Formula; Symmetry; Case; Functional; Remark; Result; experiment
CsSiSe₃; P1̄, no. 2; -; DFT-PBEsol; -; lowest zone-center optical phonon frequency (negative if imaginary) 33.87 cm^-1; -
KNaMgZnP2; Pmm2; -; mBEEF; -; enthalpy of mixing ΔH_mix from the P4mm end members KNaMg₂P₂ and KNaZn₂P₂ -7.956 meV/atom; -
Nb3Al5; Cmmm; -; SevenNet-0 (machine-learned potential); doubtful: it relaxed to a cell whose proportions differ from the given one's by over 8%; "VRH shear modulus G 20.63 GPa; VRH Young's modulus 59.08 GPa; Poisson's ratio (Hill) 0.432; longitudinal sound velocity vl (polycrystalline) 5.768 km/s; S-wave velocity of the polycrystalline material 1.993 km/s; elastic-constant Debye temperature TD 264.8 K"; -
Pb₃SnTe₄; P4/mmm, no. 123; -; DFT-PBEsol; -; "VRH shear modulus G 28.13 GPa; VRH Young's modulus 69.95 GPa; C11 81.74 GPa; C12 50.62 GPa; C13 3.87 GPa"; -
Hg₂MoWO₈; C2, no. 5; -; DFT-PBEsol; -; "VRH shear modulus G 32.86 GPa; VRH Young's modulus 85.61 GPa; highest zone-center phonon frequency of the computed cell 913.9 cm^-1; enthalpy of mixing ΔH_mix from the C2/c end members HgWO₄ and HgMoO₄ -0.513 meV/atom; Poisson's ratio (Hill) 0.303; longitudinal sound velocity vl (polycrystalline) 3.752 km/s"; -
Ge₉C; R3m, no. 160; +0.8% strain applied along the [0001] axis; GFN1-xTB (tight binding); -; volume per atom 22.1 Å³ per atom; -
stannite Cu2ZnGeSe4; I-42m; -3.6% uniaxial strain along [100]; DFT (LDA); -; lowest zone-center optical phonon frequency (negative if imaginary) 60.29 cm^-1; -
Na₂MgHgF₆; R3, no. 146; -1% strain applied along the [11̄00] axis; DFT-PBEsol; -; "energy relative to the unstrained structure 0.237 meV/atom; uniaxial tensile stress (negative in compression) -0.562 GPa"; -
PtPd; Pmmn, no. 59; -; rev-vdW-DF2; -; volume per atom 15.1 Å³ per atom; -
CsLi₂AsBr₆; R3̄, no. 148; -; DFT (LDA); -; volume per atom 31.2 Å³ per atom; -
silicon dioxide; P2₁/c, no. 14; under biaxial strain of +1.5% in the (100) plane; DFT-r2SCAN; -; "lowest zone-center optical phonon frequency (negative if imaginary) 25.02 cm^-1; mean electronic dielectric constant ε∞ 2.143; directionally averaged long-wavelength refractive index 1.464"; unstrained SiO2 (amorphous): electronic permittivity = 2.25, refractive index = 1.458 (visible)
BeHg₆Se₅Te₂; R3m, no. 160; -; DFT-PBEsol; -; calculated VBM–CBM gap 0.00 eV; -
ZrAuSn₂; P4/mmm, no. 123; keeping the ZrAuGe₂ lattice; DFT-PBEsol; doubtful; average Fermi velocity 5.303 10⁵ m/s; -
FrTl₂Cl₃; I4/mmm, no. 139; -; r2SCAN+SOC; -; volume per atom 37.6 Å³ per atom; -
SrZnSi; P63/mmc; on the lattice of BaZnSi; r2SCAN+D4; -; density of states within about 0.2 eV of the Fermi energy 0.261 states/eV per atom; -
ordered InAs₀.₈Sb₀.₂; R3m, no. 160; under an applied pressure of 1.5 GPa; r2SCAN0; -; calculated Eg^dir 0.812 eV; -
Ti₂CN₄; P3̄m1, no. 164; -; DFT-PBEsol; -; ΔHf -0.97 eV per atom; -
Ca₂La₂AlGa₃Si₄; Cm, no. 8; -; DFT-HSE06; -; ΔHf -0.59 eV per atom; -
Cs₂LiSbCl₆; Fm3̄m, no. 225; -; DFT-PBEsol; without LO-TO splitting; highest phonon wavenumber at q = 0 (without LO–TO splitting) 271 cm^-1; -
CaZrGa; P4/nmm, no. 129; -; DFT-HSE06; -; "C33 67.66 GPa; C44 19.10 GPa; Poisson's ratio (Hill) 0.318; longitudinal sound velocity vl (polycrystalline) 4.221 km/s; S-wave velocity of the polycrystalline material 2.182 km/s; elastic-constant Debye temperature TD 244.9 K"; -
InAl2P3; Imm2; at 2 GPa; DD-RSH-CAM; -; calculated VBM–CBM gap 2.24 eV; -
Mg₂HfIn; P4/mmm, no. 123; -; SOGGA11; -; elastic-constant Debye temperature TD 290.7 K; -
Zn₂CdHgS₃Se; Amm2, no. 38; under biaxial strain of +2.25% in the (100) plane, other dimensions fixed; Stillinger-Weber (force field); without LO-TO splitting; highest phonon wavenumber at q = 0 (without LO–TO splitting) 415 cm^-1; -
Fe₂CoGe; P4/mmm, no. 123; under biaxial strain of -1% in the (100) plane; PBEsol+DMFT; -; "highest long-lived on-site d-electron moment in the paramagnetic (PM) phase 1.994 μ_B; maximum instantaneous local moment of a d shell 2.416 μ_B"; -